Simulation summary

Within PET-MAD-S 1.6 (machine-learned potential), AuGeHf (No. 139) is found to have a ΔHf of -0.46 eV per atom.